Calculated properties

Calculations on Sc2PN [P4/mmm] (4.5 GPa) with rVV10 (remark: without LO-TO splitting) yield a highest-frequency Γ mode without LO–TO splitting of 456 1/cm.

With PET-MAD-S 1.6 (machine-learned potential), we obtain for A15 V3Ga [Pm-3n] a lowest ω_opt(Γ) (< 0 if imaginary) of 100.9 1/cm.

With HISS, we obtain for InGa3AlN5 [R3m] (+1.6% isotropic strain within the (0001) plane) a calculated minimum direct band gap of 2.849 eV, an E_strained − E_unstrained of 8.177 meV/atom and a mean in-plane stress σ∥ (positive = tensile) of 6.809 GPa.

Calculations on InAu2Sb [Pm] (-0.75% uniaxial strain along [010]) with rev-vdW-DF2 yield a mean atomic volume of 22.6 A^3/atom.

With PET-MAD-S 1.6 (machine-learned potential), we obtain for Al4AsSbBi2 [P2/m] (2 GPa) a lowest ω_opt(Γ) (< 0 if imaginary) of 19.83 1/cm.

Calculations on MgCdSi2Sb4 [I-4] with PBEsol yield a ΔEf of 0.03 eV/atom.

With MACE-MPA-0 (machine-learned potential), we obtain for Be3Zn3Te4Se2 [P1] a polycrystalline transverse sound velocity of 2.401 km s⁻¹ and a θD^el of 275.6 K.

With r²SCAN, we obtain for NaRb2TlBr6 [R-3] an electron band mass of 0.52 m_e.